At the HSEsol level, Sc3Sb2Se in Immm (remark: without LO-TO splitting) shows a highest zone-center phonon frequency of 257 cm⁻¹.